Calculated properties

Calculations on the (100) face of BiLaOSe2 in P4/nmm (film 6.2 angstroms in thickness) with PBE+D3 yield a workfunction of 3.47 eV.